Computed values

MACE-MPA-0 (machine-learned potential) gives PtZnSb3 (I4mm) (remark: doubtful: it includes the strain energy of another functional's geometry) a heat of formation of 0.05 eV per atom.
PBEsol gives Hg2BeSeTe2 (I-4m2) a heat of formation of -0.19 eV per atom.
LDA gives SbBN2 (P-3m1) a heat of formation of 0.15 eV per atom.
PBEsol predicts that PbSrZr2O6 (Fm-3m) has a heat of formation of -2.92 eV per atom.
LDA gives TiZr2Se6 (R-3) a heat of formation of -1.33 eV per atom.
PBE gives In3I2Br (P-6m2) a heat of formation of -0.62 eV per atom.
PBE predicts that Cd2MgS2Se (Imm2) has a heat of formation of -0.86 eV per atom.
LAK predicts that InGaNAs (R3m) (remark: doubtful: it includes the strain energy of another functional's geometry) has a heat of formation of -0.26 eV per atom.
PBE predicts that BiAs3Se2Te4 (Imm2) (remark: doubtful: it includes the strain energy of another functional's geometry) has a heat of formation of 0.07 eV per atom.
r2SCAN gives GaP (gallium monophosphide) a heat of formation of -0.51 eV per atom. In experiments on it, the formation enthalpy is -24.9 kcal/mol (sphalerite, 298 K, from cell with black phosphorus, emf).
r2SCAN predicts that ordered Ta0.5Nb0.5As0.5P0.5 (Imm2) (remark: doubtful: it includes the strain energy of another functional's geometry) has a heat of formation of -0.88 eV per atom.
r2SCAN gives InGa2Al3P6 (P31m) a heat of formation of -0.60 eV per atom.
PBEsol predicts that BeCdSeTe (Amm2) has a heat of formation of -0.16 eV per atom.
PBE+D3(BJ) gives HfZrSnSe6 (P3m1) a heat of formation of -1.01 eV per atom.
rev-vdW-DF2 gives MnSnCl6 (R3) a heat of formation of -1.13 eV per atom.
PBE gives SnSi5 (Imm2) a heat of formation of 0.07 eV per atom.
PBEsol gives Pb2GeSn (P3m1) a heat of formation of 0.25 eV per atom.
PET-OMat-S (machine-learned potential) gives Fe2Co2Ni (I4mm) a heat of formation of 0.04 eV per atom.
SevenNet-0 (machine-learned potential) gives Cs2LiSbBr6 (P4/mmm) a heat of formation of -1.39 eV per atom.
LDA predicts that ordered Hf0.5Zr0.5TaTe4 (P2/m) (remark: doubtful: it includes the strain energy of another functional's geometry) has a heat of formation of -0.53 eV per atom.
PBE predicts that ordered Ta0.5Nb0.5VO5 (Pm) has a heat of formation of -2.52 eV per atom.
r2SCAN+rVV10 gives ordered Ta0.5Nb0.5As (Pm) (remark: doubtful: it includes the strain energy of another functional's geometry) a heat of formation of -0.13 eV per atom.
r2SCAN+rVV10 gives GeSb2Te4 (R3m) a heat of formation of -0.10 eV per atom. In experiments on GeSb2Te4 (layered tetradymite-like, R-3m), the formation enthalpy is -79.14 kJ/mol (298 K, silver-saturated, extrapolated from 455-505 K, EMF of galvanic cells).
PET-OMat-S+D3(BJ) (machine-learned potential) predicts that half-Heusler LuNiBi (F-43m) has a heat of formation of -0.66 eV per atom.
r2SCAN+rVV10 gives LaPdIn2 (Cmmm) (remark: doubtful: it includes the strain energy of another functional's geometry) a heat of formation of -0.72 eV per atom.
PBEsol predicts that TiSiC2 (P3m1) (P3m1 order with 38% unlike pairs) has a heat of formation of -0.12 eV per atom.
MACE-MPA-0 (machine-learned potential) gives LuAg2GaO4 (P-1) (P-1 order) a heat of formation of -1.89 eV per atom.
SevenNet-l3i5 (machine-learned potential) predicts that TlCu3O2 (R-3m) has a heat of formation of -0.47 eV per atom.
PBE+rVV10L predicts that Ta2NbN3 (P-62m) (remark: doubtful: it includes the strain energy of another functional's geometry) has a heat of formation of -1.28 eV per atom.
r2SCAN+SOC predicts that Y2CuGa8 (P4/mmm) (remark: doubtful: it includes the strain energy of another functional's geometry) has a heat of formation of -0.42 eV per atom.
r2SCAN+rVV10 gives Cd3SSe2 (I4/mmm) (remark: doubtful: it includes the strain energy of another functional's geometry) a heat of formation of -0.68 eV per atom.
PBE predicts that TaSbS5 (Cmcm) has a heat of formation of -0.07 eV per atom.